First-principles data

Cl1 I1 (Cm); HISS; calculated widest band gap in the vicinity of the Fermi level: 3.620 eV; calculated HOMO-LUMO gap: 3.620 eV
Al3 Mn2 Ni1 (P4/mmm), (1 1 0) face, 3.9 Å slab; HSE06 hybrid DFT; calculated bandgap energy: 0.00 eV
Co1 P1 Se1 (P2₁/c), (1 0 0) face, 11.1 Å slab; HSE06 hybrid DFT (remark: doubtful: it includes the strain energy of another functional's geometry); surface energy: 0.63 J m⁻²
Mo1 Nb1 S3 Se1 (P1), I on the Se site (ISe), sublattice concentration 1/6; PET-MAD-S 1.6 (machine-learned potential) (remark: doubtful: it includes the strain energy of another functional's geometry); energy of substitution: 0.36 eV
B4 Re1 U1 (Cmmm), (0 1 0) face, 13.9 Å slab; PET-OMat-S (machine-learned potential); surface energy: 2.49 J m⁻²
N4 Ta1 Zr4 (I4/m), (0 0 1) face, 6.9 Å slab; DFT (PBEsol); E_vac − EF: 3.09 eV
ZnC₄H₂O₄ (C2/c), Si on the C site (SiC) (next to 1 H), sublattice concentration 1/16; DFT (PBEsol); energy of substitution: 1.61 eV
Ta2W3C5 (Cm), V substituting for W (site 2 of 2), 1 in 9; HSE06 hybrid DFT; electronic density of states near the Fermi level (within about 0.4 eV): 0.443 states/eV per atom
Al1 Ga4 In1 (C2/m), (1 0 0) face, 6.8 Å slab; DFT (PBEsol); calculated bandgap energy: 0.00 eV
Ta3S4 (P63/m), (0001) surface, 8.3 Å film; DFT (PBEsol); electronic density of states near the Fermi level (within about 0.2 eV): 0.513 states/eV per atom
B2 S5 Sr2 (P1), Ag on the Sr site (AgSr) (8-fold site), sublattice concentration 1/8; r2SCAN meta-GGA; energy of substitution: 5.58 eV
Ge4 Si1 Sn1 (Cm); DFT (PBEsol); formation energy: 0.04 eV atom⁻¹